{"compound": "CsVCl6", "space_group": "C2/m", "method": "PBEsol", "remark": "doubtful", "conduction-band effective mass [m₀]": 2.00}
{"compound": "SrGeCl₆", "space_group": "#225", "method": "r2SCAN", "conduction-band effective mass [m₀]": 0.51}
{"compound": "ordered CdHf₀.₅Ti₀.₅O₃", "space_group": "#146", "system": "uniaxial [0001] strain of -3%", "method": "r2SCAN", "conduction-band effective mass [m₀]": 1.20}
{"compound": "NaMg2InSe4", "space_group": "Aem2", "method": "r2SCAN", "conduction-band effective mass [m₀]": 0.23}
{"compound": "CdSiN₂", "space_group": "#122", "system": "ε_biax = -2.4% in the (001) plane", "method": "HSE06", "conduction-band effective mass [m₀]": 0.34}
{"compound": "ordered SrHf₀.₅Ti₀.₅O₃", "space_group": "#87", "system": "shear strain of +3% between the [001] and [110] directions", "method": "SG4", "conduction-band effective mass [m₀]": 0.73}
{"compound": "MgPb3Se2Te2", "space_group": "R3m", "method": "LDA", "conduction-band effective mass [m₀]": 0.20}
{"compound": "Sr3Sb2O8", "space_group": "R-3m", "system": "-1% biaxial strain in the (0001) plane", "method": "PBEsol", "conduction-band effective mass [m₀]": 0.36}
{"compound": "ordered Mg₀.₅Zn₀.₅S₀.₂₅Se₀.₅Te₀.₂₅", "space_group": "#38", "method": "MS2", "conduction-band effective mass [m₀]": 0.20}
{"compound": "Cu₂MnSiS₃Se", "space_group": "#8", "method": "r2SCAN", "conduction-band effective mass [m₀]": 1.73}
{"compound": "CaZn₂O₃", "space_group": "#156", "method": "LDA", "conduction-band effective mass [m₀]": 0.23}
{"compound": "C₇H₅Br₂NO₂", "space_group": "#2", "system": "uniaxial [001] strain of -2%", "method": "HSE06+D3(BJ)", "remark": "doubtful", "conduction-band effective mass [m₀]": 5.25}
{"compound": "copper(I) tetracyanoborate", "space_group": "#215", "method": "r2SCAN", "conduction-band effective mass [m₀]": 2.58}
{"compound": "HgZnSe2", "space_group": "Cm", "system": "Cm order with 54% unlike pairs", "method": "r2SCAN", "conduction-band effective mass [m₀]": 0.04}
{"compound": "cadmium metastannate", "space_group": "#148", "system": "under 10 GPa pressure", "method": "vdW-DF2", "conduction-band effective mass [m₀]": 0.16}
{"compound": "lead molybdenum oxide", "space_group": "#88", "system": "under 16 GPa pressure", "method": "GLLB-SC", "conduction-band effective mass [m₀]": 1.16}
{"compound": "K₂AgCuTe₂", "space_group": "#187", "method": "r2SCAN", "conduction-band effective mass [m₀]": 0.12}
{"compound": "CsKPH₅", "space_group": "#8", "method": "r2SCAN", "remark": "doubtful", "conduction-band effective mass [m₀]": 0.81}
{"compound": "β-zinc pyrovanadate", "method": "PBEsol", "remark": "doubtful: it relaxed to a cell whose proportions differ from the given one's by over 8%", "conduction-band effective mass [m₀]": 1.33}
{"compound": "scheelite-type calcium molybdenum oxide", "method": "r2SCAN+rVV10", "conduction-band effective mass [m₀]": 2.76}
{"compound": "C5H5FIN", "space_group": "P21/m", "system": "at 1.5 GPa", "method": "r2SCAN+D3(BJ)", "remark": "doubtful", "conduction-band effective mass [m₀]": 1.49}
{"compound": "scheelite lutetium orthoniobate", "space_group": "#88", "system": "ε_biax = +2.4% in the (001) plane", "method": "SCAN", "conduction-band effective mass [m₀]": 2.11}
{"compound": "Ga₄Al₃Sb₂As₅", "space_group": "#44", "method": "LDA", "conduction-band effective mass [m₀]": 0.04}
{"compound": "Cs₂AgCoCl₆", "space_group": "#164", "method": "PBEsol", "remark": "doubtful", "conduction-band effective mass [m₀]": 2.08}
{"compound": "Ga2TeS", "space_group": "R3m", "method": "rev-vdW-DF2", "conduction-band effective mass [m₀]": 0.19}
{"compound": "Ga₂B₂P₃Sb", "space_group": "#160", "system": "ε_biax = +3% in the (0001) plane", "method": "LAK", "conduction-band effective mass [m₀]": 0.22}
{"compound": "LaTaN₂O", "space_group": "#154", "method": "AM05", "conduction-band effective mass [m₀]": 0.33}
{"compound": "Na2SiN2", "space_group": "C2/m", "system": "on the lattice of Na2CN2", "method": "PBEsol", "conduction-band effective mass [m₀]": 0.28}
{"compound": "Cs2NaScCl6 double perovskite", "space_group": "Fm-3m", "system": "+2% biaxial strain in the (001) plane", "method": "LDA", "remark": "doubtful: the result may have an error that comes from the set-up or the analysis", "conduction-band effective mass [m₀]": 2.48}
{"compound": "Li₂HgSiSSe₃", "space_group": "#8", "method": "PBEsol", "conduction-band effective mass [m₀]": 0.18}
{"compound": "Mg7ZnO8", "space_group": "R-3m", "method": "r2SCAN", "conduction-band effective mass [m₀]": 0.52}
{"compound": "MgPb₄S₄Se", "space_group": "#160", "method": "PBEsol", "remark": "doubtful: the gap is so narrow that the bands may be inverted", "conduction-band effective mass [m₀]": 0.24}